| crystal | space group | system | method | remark | result | experiment |
|---|---|---|---|---|---|---|
| triclinic ordered In₀.₇₅Ga₀.₂₅P₀.₂₅As₀.₇₅ | P1 | neutral arsenic vacancy (next to 4 In), 32-atom cell | PBEsol | - | theoretical max. energy gap near EF 0.525 eV; theoretical energy gap between occupied and unoccupied states 0.000 eV | - |
| monoclinic LiLaC₂O₆ | C2/c | neutral lithium on the lanthanum site, 40-atom cell | HSE06 | - | theoretical max. energy gap near EF 5.764 eV; theoretical energy gap between occupied and unoccupied states 0.397 eV; net magnetic moment of the simulation cell (spin only) 2 μB; maximum local spin moment 0.287 μB | - |
| RbTl2InBr4 | P2/m | neutral Tl vacancy (site 2 of 2), 32-atom cell | HSE06 | - | theoretical max. energy gap near EF 2.350 eV; theoretical energy gap between occupied and unoccupied states 0.000 eV | - |
| beta-NaFeO2-type magnesium silicon nitride | - | magnesium-site antimony, 6.25% Sb | r2SCANh | doubtful: the cell isn't fully relaxed | theoretical max. energy gap near EF 1.672 eV; theoretical energy gap between occupied and unoccupied states 1.672 eV; net magnetic moment of the simulation cell (spin only) 1 μB; maximum local spin moment 0.200 μB | undoped MgSiN2 (Pna21): band gap = 5.6 eV (X-ray emission and absorption) |
| monoclinic HfTi₂SiO₈ | P2/m | neutral silicon on the titanium site, 48-atom cell | r2SCAN+rVV10 | - | theoretical max. energy gap near EF 2.111 eV; theoretical energy gap between occupied and unoccupied states 2.111 eV | - |
| tetragonal MgAl₂Se₄ | I-4 | - | HSE06 | - | theoretical max. energy gap near EF 3.723 eV; theoretical energy gap between occupied and unoccupied states 3.723 eV | - |
| orthorhombic ordered In₀.₈Al₀.₂P₀.₄As₀.₆ | Imm2 | phosphorus-site silicon (next to 4 In), 1 in 6 | HSE06 | - | theoretical max. energy gap near EF 0.943 eV; theoretical energy gap between occupied and unoccupied states 0.000 eV | - |
| monoclinic ordered Hg₀.₃₇₅Zn₀.₆₂₅S | Pm | neutral mercury vacancy (site 1 of 3), 32-atom cell | r2SCAN | doubtful: the moment doesn't fit the electron count, so bands are partly filled on this k-mesh | theoretical max. energy gap near EF 1.249 eV; theoretical energy gap between occupied and unoccupied states 0.000 eV | - |